First-principles data

HISS run on triclinic Ni5CuPt4Ir4 in No. 2 (remark: doubtful: it includes the strain energy of another functional's geometry) finished: mixing enthalpy with respect to C2/m Ir2Pt2Cu3 and C2/m Ir2Pt2Ni3 = 19.34 meV/atom